magnesium telluride (MgTe) (space group Fm-3m), (100) face by r2SCAN → ionization potential 5.15 eV
Ta3Re (001) surface (space group Immm) by r2SCAN → surface energy 2.99 J/m²
TaNb3N4 (space group P-6m2) by Meep, on r²SCAN → wire-grid extinction ratio at 365 nm 45.3 dB, wire-grid transmittance at 365 nm 59 %
Cs2SnBr2F2 (space group Pnma) by r²SCAN+rVV10 → volume 31.4 Å³ per atom
Sc5Si9 (space group Amm2) by PBEsol → calculated band gap 0.00 eV
ZrSnO4 (space group Cmmm), temperature: 300 by HSE06 → lattice thermal conductivity in its best direction at 300 K by the Boltzmann equation in HSE06 40.97 W/(m K), mean lattice thermal conductivity with one isotope of each element at 300 K by the Boltzmann equation in HSE06 31.22 W/(m K), share of the heat-carrying phonons' scattering that is by four-phonon collisions at 300 K by the Boltzmann equation in HSE06 3.5 %, free path beyond which half of the heat is carried at 300 K by the Boltzmann equation in HSE06 64.0 nm, lattice thermal conductivity along a at 300 K by the Boltzmann equation in HSE06 25.61 W/(m K), lattice thermal conductivity along b at 300 K by the Boltzmann equation in HSE06 24.41 W/(m K)
Na3NbO4 (space group I-43m) by r²SCAN+rVV10 → bulk modulus 77 GPa
MnGaSi (space group I4/mmm) by linear response in r²SCAN → electron-phonon coupling λ 0.34